Calculated properties

Calculations on the reaction Ir(acac)3(g) + 9/2 O2(g) → Ir(s) + 15 CO(g) + 21/2 H2(g) (acac: acetylacetonate) with RPBE//rev-vdW-DF2 (remark: this method missed its lab check, putting depositions too far uphill) yield an E_elec(products) − E_elec(reactants) of -0.69 eV, a Gibbs free energy of reaction at 200 °C and 1 bar partial pressure of each gas of -17.45 eV, a Gibbs free energy of reaction at 300 °C and 1 bar partial pressure of each gas of -20.33 eV and a Gibbs free energy of reaction at 400 °C and 1 bar partial pressure of each gas of -23.22 eV.
With r²SCAN+rVV10, we obtain for polar Pca2₁ Hf0.75Zr0.25O2 containing Gd on 6.25% of cation sites together with compensating O-site vacancies on 1.56% of O sites (stress-free, one quasi-random Hf23Zr7Gd2O63 cell, uniform polarization reversal through the tetragonal structure) (remark: the tetragonal structure is distorted) an average anion displacement relative to the cations of 0.537 Å and a Z* of an anion averaged over its travel of -1.95 e.
With CCSD(T)//ωB97X-D3(BJ), we obtain for the gas-phase ligand-exchange reaction Ga(CH3)2F + Al(CH3)3 → Ga(CH3)3 + Al(CH3)2F (remark: not checked against measurements) a ΔrH(298 K) of -77.9 kJ mol⁻¹.
Calculations on a bilayer of α-In2Se3-type In2Te3 (fourfold side down) on α-In2Se3-type In2Te3 (fourfold side up) midway between AcBbA BaAcB and AcBbA CbBaC stacking (sites lettered from the bottom, anions in capitals) with r²SCAN+rVV10 (remark: not checked against measurements) yield an energy relative to AcBbA BaAcB stacking of 21.19 meV per unit cell and an interlayer distance between facing atomic planes of 3.545 Å.